First-principles data

Calculations on a Ga atom (bonded to 4 O at 1.80 to 1.91 Å) (the lower in coupling of 2 such) in amorphous InGaZnO4 (cooled at 270 K/ps) (defect-free, quenched sample 7) with HSE06 on r2SCAN geometries (remark: such values missed their lab check; a learned potential made the glass) yield a ⁷¹Ga quadrupolar coupling constant C_Q of 22.9 MHz.